First-principles data

compound; space group; case; functional; average volume per atom [Å³ per atom]
W2RuB2; Immm, orthorhombic; -; DFT (r2SCAN); 11.1
Ta2OsAl; F-43m; no spin; DFT (r2SCAN); 16.0